Computed values

Al2In3P5 (space group Imm2)
functional: PBE
electron effective mass: 0.11 electron masses

HfPt2S6 (space group C2/m)
functional: PBE
electron effective mass: 0.47 electron masses